Computed values

FeCo₄Ni in P3m1; r2SCAN; lowest optical phonon at the zone centre (negative if imaginary) -62.29 cm⁻¹